DFT results

formula	space group	theory	C44 [GPa]	C55 [GPa]	C66 [GPa]	C15 [GPa]	C25 [GPa]	C35 [GPa]
CsZnInCl4	P21/m	r2SCAN+rVV10	2.9	5.4	2.9	2.0	0.3	-1.3